DFT results

We ran r2SCAN meta-GGA on the 193Ir Mössbauer spectrum of SrRhIrP2 in P3221 and found that its quadrupolar splitting for Ir is 2.45 mm/s, its Ir-site Vzz is 15.2 ×10²¹ V/m² and its η of the EFG at Ir is 0.51.

When the 197Au Mössbauer spectrum of Ti5Fe4Au in P4/mmm is calculated with r2SCAN meta-GGA, the quadrupolar splitting for Au is -1.48 mm/s, the Au-site Vzz is -13.9 ×10²¹ V/m² and the η of the EFG at Au is 0.00.

We ran r2SCAN meta-GGA on Au-197 Mossbauer data on rhombohedral SrAu₆Ga in R3̄m and found that its quadrupolar splitting for Au is -1.78 mm/s, its Au-site Vzz is -16.1 ×10²¹ V/m² and its η of the EFG at Au is 0.51.

When Au-197 Mossbauer data on monoclinic PdAu₂Sn₂Sb₂ in C2/m is calculated with r2SCAN meta-GGA, the quadrupolar splitting for Au is 0.83 mm/s, the Au-site Vzz is 7.78 ×10²¹ V/m² and the η of the EFG at Au is 0.02.

We ran r2SCAN meta-GGA on Ir-193 Mossbauer data on orthorhombic La₂IrZn₅ in Cmcm and found that its quadrupolar splitting for Ir is 4.53 mm/s, its Ir-site Vzz is 29.4 ×10²¹ V/m² and its η of the EFG at Ir is 0.05.

We ran r2SCAN meta-GGA on Au-197 Mossbauer data on trigonal Mg₆RhAu₂ in P3̄m1 and found that its quadrupolar splitting for Au is -0.25 mm/s, its Au-site Vzz is -2.38 ×10²¹ V/m² and its η of the EFG at Au is 0.00.

We ran r2SCAN meta-GGA on Au-197 Mossbauer data on tetragonal RbAuF₄ in I4/mcm and found that its quadrupolar splitting for Au is -1.71 mm/s, its Au-site Vzz is -16.1 ×10²¹ V/m² and its η of the EFG at Au is 0.08.

When Au-197 Mossbauer data on tetragonal Pd₄AuHgAs in P4/mmm is calculated with r2SCAN meta-GGA, the quadrupolar splitting for Au is -0.44 mm/s, the Au-site Vzz is -4.19 ×10²¹ V/m² and the η of the EFG at Au is 0.00.

We ran r2SCAN meta-GGA on Au-197 Mossbauer data on monoclinic NiAuF₅ in C2/c and found that its quadrupolar splitting for Au is -2.80 mm/s, its Au-site Vzz is -25.5 ×10²¹ V/m² and its η of the EFG at Au is 0.46.

We ran r2SCAN meta-GGA on Au-197 Mossbauer data on orthorhombic Cu₅AuZn₇ in Imm2 and found that its quadrupolar splitting for Au is 0.45 mm/s, its Au-site Vzz is 4.22 ×10²¹ V/m² and its η of the EFG at Au is 0.04.

When the 197Au Mössbauer spectrum of Ti2Pd2Au in Cmcm is calculated with r2SCAN meta-GGA, the quadrupolar splitting for Au is -1.52 mm/s, the Au-site Vzz is -14.3 ×10²¹ V/m² and the η of the EFG at Au is 0.10.

When Au-197 Mossbauer data on tetragonal Rh₂AuZn₉ in P4/mmm is calculated with r2SCAN meta-GGA, the quadrupolar splitting for Au is 0.29 mm/s, the Au-site Vzz is 2.78 ×10²¹ V/m² and the η of the EFG at Au is 0.00.

We ran r2SCAN meta-GGA on Ir-193 Mossbauer data on orthorhombic Sr₂PtIrN₂ in Pmmm and found that its quadrupolar splitting for Ir is -8.71 mm/s, its Ir-site Vzz is -56.4 ×10²¹ V/m² and its η of the EFG at Ir is 0.10.

When the 193Ir Mössbauer spectrum of TaIrZn in Cmcm is calculated with r2SCAN meta-GGA, the quadrupolar splitting for Ir is 1.64 mm/s, the Ir-site Vzz is 9.89 ×10²¹ V/m² and the η of the EFG at Ir is 0.69.

When Au-197 Mossbauer data on tetragonal Sr₂Pt₃AuAl₄ in P4̄m2 is calculated with r2SCAN meta-GGA, the quadrupolar splitting for Au is 1.99 mm/s, the Au-site Vzz is 18.8 ×10²¹ V/m² and the η of the EFG at Au is 0.00.

We ran r²SCAN+rVV10 on the 197Au Mössbauer spectrum of CuAu3Te2 in R-3m and found that its quadrupolar splitting for Au is -4.57 mm/s, its Au-site Vzz is -42.6 ×10²¹ V/m² and its η of the EFG at Au is 0.25.

When the 193Ir Mössbauer spectrum of FeIr2 in I4/mmm is calculated with r2SCAN meta-GGA, the quadrupolar splitting for Ir is 0.61 mm/s, the Ir-site Vzz is 3.91 ×10²¹ V/m² and the η of the EFG at Ir is 0.30.

When Au-197 Mossbauer data on orthorhombic ScCu₂Au in Pmmn is calculated with r2SCAN meta-GGA, the quadrupolar splitting for Au is -1.44 mm/s, the Au-site Vzz is -12.0 ×10²¹ V/m² and the η of the EFG at Au is 0.90.

When Au-197 Mossbauer data on rhombohedral Rb₈Au₃OBr₃ in R3̄m is calculated with r²SCAN+rVV10, the quadrupolar splitting for Au is -0.33 mm/s, the Au-site Vzz is -2.74 ×10²¹ V/m² and the η of the EFG at Au is 0.92.

When Ir-193 Mossbauer data on rhombohedral Na₄InIr₃S₈ in R3̄m is calculated with r2SCAN meta-GGA, the quadrupolar splitting for Ir is 1.59 mm/s, the Ir-site Vzz is 10.3 ×10²¹ V/m² and the η of the EFG at Ir is 0.15.

When Au-197 Mossbauer data on tetragonal Y₂FeAuC in P4/mmm is calculated with r2SCAN meta-GGA, the quadrupolar splitting for Au is 0.22 mm/s, the Au-site Vzz is 2.11 ×10²¹ V/m² and the η of the EFG at Au is 0.00.

When Ir-193 Mossbauer data on orthorhombic Y₃Ir in Pnma is calculated with r2SCAN meta-GGA, the quadrupolar splitting for Ir is 3.56 mm/s, the Ir-site Vzz is 22.4 ×10²¹ V/m² and the η of the EFG at Ir is 0.42.

We ran r²SCAN+rVV10 on the 197Au Mössbauer spectrum of AuSb in Cmcm and found that its quadrupolar splitting for Au is -1.64 mm/s, its Au-site Vzz is -14.2 ×10²¹ V/m² and its η of the EFG at Au is 0.74.

When the 193Ir Mössbauer spectrum of Ta2Ir2In in P4/mbm is calculated with r2SCAN meta-GGA, the quadrupolar splitting for Ir is -2.13 mm/s, the Ir-site Vzz is -12.9 ×10²¹ V/m² and the η of the EFG at Ir is 0.67.

We ran r2SCAN meta-GGA on Ir-193 Mossbauer data on orthorhombic Y₂RhIrSi₂ in Pmc2₁ and found that its quadrupolar splitting for Ir is 2.31 mm/s, its Ir-site Vzz is 14.0 ×10²¹ V/m² and its η of the EFG at Ir is 0.67.

When Au-197 Mossbauer data on hexagonal Y₂Au₃Zn₆ in P6̄2m is calculated with r2SCAN meta-GGA, the quadrupolar splitting for Au is 1.76 mm/s, the Au-site Vzz is 16.2 ×10²¹ V/m² and the η of the EFG at Au is 0.38.

When Ir-193 Mossbauer data on tetragonal TiNiIrGa in I4̄m2 is calculated with r2SCAN meta-GGA, the quadrupolar splitting for Ir is -1.27 mm/s, the Ir-site Vzz is -8.22 ×10²¹ V/m² and the η of the EFG at Ir is 0.00.

We ran r2SCAN meta-GGA on Ir-193 Mossbauer data on trigonal RhIrPd in P3̄m1 and found that its quadrupolar splitting for Ir is 0.22 mm/s, its Ir-site Vzz is 1.45 ×10²¹ V/m² and its η of the EFG at Ir is 0.00.

When Au-197 Mossbauer data on hexagonal Ti₃Ir₂Au₃ in P6̄2m is calculated with r2SCAN meta-GGA, the quadrupolar splitting for Au is 2.15 mm/s, the Au-site Vzz is 19.7 ×10²¹ V/m² and the η of the EFG at Au is 0.41.

We ran r2SCAN meta-GGA on Ir-193 Mossbauer data on monoclinic Na₂PaIrO₆ in C2/m and found that its quadrupolar splitting for Ir is -2.29 mm/s, its Ir-site Vzz is -13.0 ×10²¹ V/m² and its η of the EFG at Ir is 0.96.

When Au-197 Mossbauer data on monoclinic AuInGa₂ in P2₁/m is calculated with r2SCAN meta-GGA, the quadrupolar splitting for Au is 1.57 mm/s, the Au-site Vzz is 14.2 ×10²¹ V/m² and the η of the EFG at Au is 0.49.

We ran r2SCAN meta-GGA on Au-197 Mossbauer data on hexagonal Sc₃PdAu₂In₃ in P6̄2m and found that its quadrupolar splitting for Au is 2.72 mm/s, its Au-site Vzz is 25.6 ×10²¹ V/m² and its η of the EFG at Au is 0.00.